Simulation summary

Within DFT (r2SCAN), Hf2CuPd (P4mm) (1 + 1 superlattice) is found to have a V/N of 17.4 Å3/atom.